DFT results

1. gas-phase dissociative ionization e⁻ + c-C5H10 → C5H9 (SMILES [CH]1CCCC1) + H⁺ + 2 e⁻, parent molecule: cyclopentane: ωB97M-V//ωB97X-D3(BJ) minimum energy thermochemically required for the reaction at 0 K 17.51 eV